We ran ωB97M-V//r²SCAN+rVV10 with a CCSD(T) cluster correction on the reaction O-SiH2(NHtBu)* → O-SiH2(NH2)* + Me2C=CH2 (alkene elimination; following O-H* + SiH2(NHtBu)2 → O-SiH2(NHtBu)* + tBuNH2; the grafted Si is bonded to one O of the surface) on hydroxylated (101) surface of α-cristobalite SiO<sub>2</sub>, 4.9 OH nm⁻², all single silanols (1.63 nm² supercell) (remark: not checked against measurements) and found that its barrier height is 2.25 eV and its reverse barrier height with respect to the products in their adsorbed state is 1.66 eV.

We ran rev-vdW-DF2//r²SCAN+rVV10 on the reaction GeH3Cl(g) → GeH3* + Cl* (dissociative adsorption; the two halves go to facing atoms of two dimer rows) at whichever two nearby dimer atoms give the lowest path (bare Si and bare Si) on 2×1 reconstruction of the clean Si(001) surface (2.36 nm² supercell) (remark: r2SCAN+rVV10 missed its lab check on barriers; a state with two lone dangling bonds may have a lower, spin-polarized form; the saddle may be that of another motion) and found that its ΔE‡ (from the adsorbed state) is 0.03 eV, its relative energy of the transition state (zero = separated reactants) is -0.57 eV, its reverse barrier is 1.49 eV and its E<sub>a</sub>,overall (largest energy increase from any state to a later one) is 0.03 eV.